Computed values

Within r2SCAN, CuNi3Mn (C2, No. 5) is found to have a principal EFG component Vzz at the Mn site of 0.89 ×10²¹ V/m², an asymmetry parameter of the electric field gradient at Mn of 0.62, a Mn NQCC (absolute value) of 7.07 MHz and a highest ν_NQR(Mn) of 1.99 MHz.
Within r2SCAN, AlIr4Sc3 (Pmmm, No. 47) is found to have an elastic constant C11 of 297 GPa, an elastic constant C12 of 140 GPa, an elastic constant C13 of 140 GPa, an elastic constant C22 of 320 GPa, an elastic constant C23 of 123 GPa and an elastic constant C33 of 327 GPa.
Within r2SCAN, CuRuHf2 (P4/mmm, No. 123) is found to have a shear modulus of 69.3 GPa, an elastic modulus of 183 GPa, a Poisson coefficient of 0.32, a theoretical density of 12.9 g/cm3, a bulk modulus (K) of 167 GPa and an elastic anisotropy index Aᵁ of 0.05.
Sc5CO5 (C2/m, No. 12) was studied in r2SCAN, where its plasma frequency equals 3.27 eV, its square root of the mean-square Fermi velocity equals 5.21 ×10⁵ m/s, its resistivity–mean free path product (ρλ) equals 24.4 ×10⁻¹⁶ Ω m², its lowest Drude plasma frequency equals 2.77 eV, its largest principal plasma frequency equals 3.83 eV and its figure of merit ρλ along the optimal transport axis equals 18.3 ×10⁻¹⁶ Ω m².
Within r2SCAN, Y4PdC2 (Cmcm) is found to have a mean atoms-in-molecules (AIM) basin volume for Y of 16.7 Å3, a mean atoms-in-molecules (AIM) basin volume for Pd of 33.5 Å3 and a mean atoms-in-molecules (AIM) basin volume for C of 21.3 Å3.
C19H15BrN2O (P-1, No. 2) was studied in r2SCAN+rVV10, where its effective mass of electrons equals 4.60 m_e.
InMg5 (P-62m, No. 189) was studied in r2SCAN, where its mean atoms-in-molecules (AIM) basin volume for Mg equals 13.4 Å3 and its mean atoms-in-molecules (AIM) basin volume for In equals 54.7 Å3.
Within HSE06, TlBe2WF8 (R-3) is found to have a calculated direct band gap of 3.57 eV.
Cs6OTe2 (Fm-3m, No. 225) was studied in r2SCAN+rVV10, where its energy separation between the two highest valence bands equals 0.00 eV.
Within r2SCAN, InMg2SbN4 (Pmn21, No. 31) is found to have a number of electrons in occupied 5s states per In atom of 0.8, a centroid of the occupied In 5s PDOS (E_VBM = 0) of -5.94 eV, a number of electrons in occupied 5p states per In atom of 1.0, a centroid of the occupied In 5p PDOS (E_VBM = 0) of -2.58 eV, a number of electrons in occupied 5s states per Sb atom of 1.1 and a centroid of the occupied Sb 5s PDOS (E_VBM = 0) of -10.21 eV.
Within r2SCAN+rVV10, Ag2Na3Br5 (I4/mmm, No. 139) is found to have a mean atoms-in-molecules (AIM) basin volume for Na of 9.2 Å3, a mean atoms-in-molecules (AIM) basin volume for Ag of 20.4 Å3 and a mean atoms-in-molecules (AIM) basin volume for Br of 35.5 Å3.
Nb2SiS10 (P21212, No. 18) was studied in r2SCAN+rVV10 shifted to the HSE06 gap, where its long-wavelength limit of the optical refractive index n∞ equals 2.67, its ε∞ equals 7.12, its refractive index at a wavelength of 589 nm equals 2.59, its birefringence in the long-wavelength limit equals 0.459, its Δn(589 nm) equals 0.351 and its photon energy hν at the 1 per micron onset of direct absorption equals 1.18 eV.